Simulation summary

rhombohedral Ba2CuAg [R3m, rhombohedral] was studied in r2SCAN, where its ΔE_f equals -0.13 eV/atom.

In2Te [Cmcm] (-1% biaxial strain in the (100) plane) was studied in PET-OMAD-S (machine-learned potential) (remark: without LO-TO splitting), where its highest-frequency Γ mode without LO–TO splitting equals 121 1/cm.

rhombohedral Mg2Sc2Cu3 [R-3m, rhombohedral] was studied in PBEsol (remark: without LO-TO splitting), where its highest-frequency Γ mode without LO–TO splitting equals 287 1/cm.

SnGe [C2/m] was studied in mBEEF, where its near-Fermi-level density of states (DOS, window half-width ≈ 0.2 eV) equals 0.014 states/eV per atom.

tetragonal AgAl4 [I4/mmm, tetragonal] was studied in vdW-DF3-opt1 (remark: doubtful), where its near-Fermi-level density of states (DOS, window half-width ≈ 0.2 eV) equals 0.337 states/eV per atom.

tetragonal CaRh2GaSi [I4mm, tetragonal] (under 10 GPa) was studied in r2SCAN, where its cell parameter a equals 4.063 angstrom, its c-axis length equals 9.781 angstrom, its D_calc equals 7.070 g/cm3, its average distance from each atom to its closest neighbor equals 2.490 angstrom, its shortest Rh–neighbor distance in the first coordination shell equals 2.306 angstrom and its maximum first-shell bond length around rhodium equals 2.434 angstrom.

Within r2SCAN, W3TaN4 [Pm] is found to have a near-Fermi-level density of states (DOS, window half-width ≈ 0.2 eV) of 0.533 states/eV per atom.

Within HSE06, CaH2CdO2Cl2 [P3m1] is found to have a calculated electronic band gap of 4.75 eV.